| compound | symmetry | functional | formation energy [eV atom⁻¹] |
|---|---|---|---|
| UTcC2 | Pnma | r2SCAN | -0.27 |
| MgTi2O4 | I4_1/a | r2SCAN+U | -3.13 |
| AsTeSe3 | P21/m | r2SCAN+rVV10 | 0.01 |
| La3Pd4Zn7 | Immm | r2SCAN | -0.62 |
| ScHf4N4 | I4/m | r2SCAN | -1.78 |
| Sc3Ni8Au | R3m | r2SCAN | -0.46 |
| AlS | R3m | r2SCAN+D4 | -1.01 |
| Hg2Cd2ZnTe5 | I-4m2 | r2SCAN+rVV10 | -0.37 |
| Sc4Ni3Ga | Im-3m | r2SCAN | -0.49 |
| CrB-type ScSi | Cmcm | r2SCAN | -0.87 |
| CuHgSeI | Pbam | r2SCAN+rVV10 | -0.23 |
| Ta3NbB | Cmcm | r2SCAN+rVV10 | -0.34 |